## alpha-PbO2-type CaCl₂
r2SCAN results
theoretical density: 2.21 g/cc
energy relative to competing phases: -253 meV per atom
cohesive energy E_c: 4.30 eV atom⁻¹
experiment: CaCl2 (Pnnm): cohesive energy 4.17 eV per atom (heats of formation); CaCl2 (hydrophilite, Pnnm): density 2.15 g/cm³